Calculated properties

| formula | symmetry | theory | ΔE$_{f}$ [eV atom⁻¹] |
|---|---|---|---|
| monoclinic Na$_{3}$Bi$_{2}$ScO$_{6}$ | C2/m | DFT-r2SCAN | -1.94 |
| Mg7Zn2Al2 | C2/m | DFT-r2SCAN | 0.00 |
| orthorhombic Pd$_{2}$RuTe$_{6}$ | Pnnm | r2SCAN+rVV10 | -0.29 |
| orthorhombic Rb$_{2}$KCdCl$_{5}$ | Immm | r2SCAN+rVV10 | -1.98 |
| Mn2CuAu6 | P42/mnm | DFT-r2SCAN | -0.21 |
| cubic Rb$_{2}$NaScBr$_{6}$ | Fm$\bar{3}$m | r2SCAN+rVV10 | -1.97 |
| trigonal K$_{3}$AgZn$_{2}$F$_{9}$ | P$\bar{3}$m1 | DFT-r2SCAN | -2.55 |
| Nd6RuBr10 | P-1 | r2SCAN+rVV10 | -1.80 |
| tetragonal HfTi$_{4}$Zn$_{5}$ | P4/mmm | DFT-r2SCAN | -0.23 |
| rhombohedral TaNb$_{2}$VSe$_{8}$ | R3m | r2SCAN+rVV10 | -0.94 |
| monoclinic Na$_{3}$Nd$_{2}$DySe$_{6}$ | C2/m | r2SCAN+rVV10 | -1.97 |
| trigonal Ba$_{3}$MgSb$_{2}$O$_{9}$ | P$\bar{3}$m1 | DFT-r2SCAN | -2.53 |
| monoclinic Li$_{2}$Mg$_{3}$NpS$_{6}$ | C2/m | DFT-r2SCAN | -1.70 |
| tetragonal CrRh$_{2}$ | I4/mmm | DFT-r2SCAN | -0.12 |
| Li3Y3ZrTe8 | R-3m | r2SCAN+rVV10 | -1.42 |
| orthorhombic CaIrIn$_{2}$ | Cmcm | DFT-r2SCAN | -0.56 |
| rhombohedral BaMgAu$_{4}$Ga$_{2}$ | R$\bar{3}$m | DFT-r2SCAN | -0.49 |
| K3SiPo3 | C2/m | r2SCAN+rVV10 | -0.78 |
| monoclinic Cu$_{3}$Te$_{2}$S$_{2}$ | C2/m | DFT-r2SCAN | -0.13 |
| trigonal Tl$_{2}$Ga$_{2}$Sb$_{2}$O$_{7}$ | P$\bar{3}$m1 | DFT-r2SCAN | -1.52 |
| hexagonal Hg$_{3}$AsSe$_{4}$Br | P6$_{3}$mc | r2SCAN+rVV10 | -0.30 |
| monoclinic Rb$_{4}$TlO$_{3}$ | Cc | r2SCAN+rVV10 | -1.13 |
| triclinic KCo(CO$_{3}$)(PO$_{4}$) | P$\bar{1}$ | r2SCAN+U | -1.80 |
| monoclinic PbGe$_{5}$Br$_{12}$ | C2/m | r2SCAN+rVV10 | -0.62 |